{"formula": "yttrium bismuth molybdenum nitride (YBiMo2N6)", "sg": "C2/c", "xc": "mBJ", "conduction-band effective mass [mₑ]": 0.73}